DFT results

Q: What does GGA-PBEsol give for interstitial Mn (Mn_{i}) diffusion in beta-gallia [No. 12] (path: the lowest for long-range travel along one line, charge +2) (remark: a rival form or path lies close; the supercell may bias an open shell's anisotropy; not checked against measurements)?
A: The dE_m/dε for in-plane biaxial strain, (001) plane (ε > 0 in tension) is -88 meV/% and the dE_m/dε (uniaxial stress ∥ [100], tensile ε > 0) is -36 meV/%.

Q: What does HSE give for interstitial Hf (Hf_{i}) diffusion in beta-silicon nitride (path: the lowest for long-range travel along one line, charge +2) (remark: the supercell may bias an open shell's anisotropy; not checked against measurements)?
A: The dE_m/dε for in-plane biaxial strain, (001) plane (ε > 0 in tension) is -57 meV/%, the min. dE_m/dε over orientations (uniaxial stress ∥ [100], tensile ε > 0) is -80 meV/% and the maximum strain derivative of the migration barrier over orientations, uniaxial stress along [100] (tensile strain positive) is 37 meV/%.

Task: estimate the r²SCAN result for interstitial Co (Co_{i}) diffusion in m-hafnium dioxide (path: the lowest for long-range travel along one line, charge +2) (remark: a change of spin could lower the barrier; a rival form or path lies close; the supercell may bias an open shell's anisotropy; not checked against measurements).
Answer: dE_m/dε for in-plane biaxial strain, (001) plane (ε > 0 in tension) -55 meV/% and dE_m/dε (uniaxial stress ∥ [100], tensile ε > 0) -21 meV/%

Task: estimate the HSE result for interstitial Ni (Ni_{i}) diffusion in alpha-gallium(III) nitride (path: the lowest for long-range travel within one plane, charge +2) (remark: a rival form or path lies close; the supercell may bias an open shell's anisotropy; not checked against measurements).
Answer: dE_m/dε for in-plane biaxial strain, (001) plane (ε > 0 in tension) -55 meV/%, min. dE_m/dε over orientations (uniaxial stress ∥ [100], tensile ε > 0) -29 meV/% and maximum strain derivative of the migration barrier over orientations, uniaxial stress along [100] (tensile strain positive) 3 meV/%

Task: estimate the HSE result for interstitial Fe (Fe_{i}) diffusion in monoclinic HZO [No. 7] (an ordered alloy, path: the lowest for long-range travel along one line, charge 0) (remark: a rival form or path lies close; the supercell may bias an open shell's anisotropy; not checked against measurements).
Answer: dE_m/dε for in-plane biaxial strain, (001) plane (ε > 0 in tension) -101 meV/% and dE_m/dε (uniaxial stress ∥ [100], tensile ε > 0) -57 meV/%

Task: estimate the GGA-PBEsol result for interstitial Mn (Mn_{i}) diffusion in sinoite (disilicon dinitride oxide) (path: the lowest for long-range travel along one line, charge +2) (remark: the supercell may bias an open shell's anisotropy; not checked against measurements).
Answer: dE_m/dε for in-plane biaxial strain, (001) plane (ε > 0 in tension) -115 meV/% and dE_m/dε (uniaxial stress ∥ [100], tensile ε > 0) 17 meV/%

Task: estimate the HSE result for Cu migration by the vacancy mechanism in wurtzite BeO [P63mc] (path: the lowest for long-range travel within one plane, on Be's site, paired with a vacancy of Be, charge -2) (remark: a rival form or path lies close; the supercell may bias an open shell's anisotropy; not checked against measurements).
Answer: dE_m/dε for in-plane biaxial strain, (001) plane (ε > 0 in tension) -67 meV/%, min. dE_m/dε over orientations (uniaxial stress ∥ [100], tensile ε > 0) -82 meV/% and maximum strain derivative of the migration barrier over orientations, uniaxial stress along [100] (tensile strain positive) 47 meV/%

Q: What does r²SCAN give for N migration by the vacancy mechanism in 4H-SiC [P63mc] (path: the lowest for long-range travel within one plane, on Si's site, paired with a vacancy of Si, charge -2) (remark: the supercell may bias an open shell's anisotropy; not checked against measurements)?
A: The dE_m/dε for in-plane biaxial strain, (001) plane (ε > 0 in tension) is 25 meV/%, the min. dE_m/dε over orientations (uniaxial stress ∥ [100], tensile ε > 0) is -87 meV/% and the maximum strain derivative of the migration barrier over orientations, uniaxial stress along [100] (tensile strain positive) is 137 meV/%.